Computed values

amorphous InGaZnO₄ with a low mass density of 4.75 g cm⁻³, In atom (bonded to 4 O; 3.83 Å from the defect) at an O vacancy holding one H (charge +1; as H on metal; the missing O was bonded to 3 In; nearest metals In at 2.0 Å, In at 2.2 Å, In at 2.3 Å, Ga at 3.2 Å and Zn at 3.6 Å) by DFT-r2SCAN (remark: such values missed their lab check, which had only other elements; a learned potential made the glass) → quadrupole coupling C_Q of ¹¹⁵In -118 MHz, field-gradient asymmetry η 0.70